DFT results

Sn monomer on bare ZrN(100)
functional: r2SCAN+rVV10
remark: the program warned about an electronic state
distance to the nearest Zr atom (at the easiest hop's saddle): 2.93 Å
height above the clean surface's outermost atom (at the easiest hop's saddle): 2.36 Å
Bader charge (at the easiest hop's saddle): -0.45 e
magnitude of its Hirshfeld spin moment (at the easiest hop's saddle): 0.26 μB